DFT results

| compound | symmetry | measured | method | static dielectric constant |
|---|---|---|---|---|
| monoclinic KLaGeS₄ | P2₁, monoclinic | - | r2SCAN and r2SCAN+rVV10 | 10.4 |
| monoclinic Na₃BN₂ | P2₁/c, monoclinic | - | r²SCAN | 7.2 |
| orthorhombic BaMo₂F₈ | Immm, orthorhombic | - | r2SCAN+U and HSE06 | 6.8 |
| Au3NbTe4 | P-43m | - | r2SCAN and r2SCAN+rVV10 | 11.1 |
| Rh2S3 | Pbcn | - | r²SCAN | 21.9 |
| orthorhombic Zr₃O₃N₂ | Cmcm, orthorhombic | - | r²SCAN | 19.0 |
| Ge(SeO3)2 | Pa-3 | - | r²SCAN | 7.7 |
| orthorhombic RbCu₂VS₄ | Ama2, orthorhombic | - | r²SCAN | 8.2 |
| trigonal Sr₃TeSe₂ | P-3m1, trigonal | - | r2SCAN and r2SCAN+rVV10 | 10.3 |
| hexagonal RbZnF₃ | P6₃/mmc, hexagonal | - | r²SCAN | 7.2 |
| CaTi2O4-type MgCr₂O₄ | - | MgCr2O4 (spinel, Fd-3m): static permittivity 10 | r2SCAN+U and HSE06 | 15.9 |
| monoclinic CuAsF₅ | C2/c, monoclinic | - | r2SCAN+rVV10 and HSE06 | 8.5 |
| rhombohedral BaSrTeS | R3m, rhombohedral | - | r2SCAN and r2SCAN+rVV10 | 11.5 |
| rhombohedral Sr₆ScCr(BO₃)₆ | R-3, rhombohedral | - | r2SCAN+U and HSE06 | 10.0 |
| K4CdP2 | R-3m | - | r2SCAN and r2SCAN+rVV10 | 7.6 |
| tetragonal Ga₄SnSb₂Se | I-42m, tetragonal | - | r2SCAN and r2SCAN+rVV10 | 18.1 |